Simulation summary

r²SCAN run on V₄NbC₄ (I4/m, tetragonal) finished: mean density of states in a window of roughly ±0.2 eV centred on E_F = 0.666 states/eV per atom
HSEsol run on BaSr₂S₃ (Immm, orthorhombic) finished: calculated bandgap = 2.56 eV
PBEsol run on InGaAlP3 (P3m1), +0.5% biaxial strain in the (0001) plane finished: lowest q = 0 optical phonon frequency ν_opt (minus sign if imaginary) = 57.44 cm-1, orientation-averaged phonon thermal conductivity at room temperature = 31.24 W m-1 K-1, basal-plane (⊥ c) lattice thermal conductivity at room temperature = 35.48 W m-1 K-1, κ_L,c(300 K) = 22.76 W m-1 K-1, mean κ_lat of the monoisotopic crystal at room temperature = 31.75 W m-1 K-1
r²SCAN run on CsKYInCl₆ (R3, rhombohedral) finished: volume = 34.2 Å3/atom
r²SCAN run on CaScCuTe3 (Cmcm) (remark: without LO-TO splitting) finished: ω_max(Γ) = 233 cm-1
rSCAN run on CO₂ (P4₂/mnm, tetragonal), at a pressure of 6 GPa finished: calculated minimum direct band gap = 7.968 eV
r²SCAN run on Cd6HfO8 (Fm-3m) finished: lowest q = 0 optical phonon frequency ν_opt (minus sign if imaginary) = 56.26 cm-1, birefringence Δn (n_e − n_o) = 0.000
HSE06 run on RbCrS2 (R3m) finished: volume = 21.6 Å3/atom
LAK run on Hf₂CN (I4₁/amd, tetragonal) finished: heat of formation = -1.54 eV/atom
r2SCAN+D3(BJ) run on In₂BiSbS₂ (Cm, monoclinic), uniaxial strain ε = -2% along [010] finished: largest In–ligand distance in the first coordination shell = 2.857 Å, mean transverse strain ε_trans = 0.649 %
HSE06+D3(BJ) run on AgBrCl (P2₁/m, monoclinic), uniaxial strain ε = +2% along [010] (remark: without LO-TO splitting) finished: ω_max(Γ) = 239 cm-1
PET-OMat-S (machine-learned potential) run on ordered Ga₀.₂Al₀.₈P₀.₈Sb₀.₂ (R3m, rhombohedral) finished: bulk modulus K = 70 GPa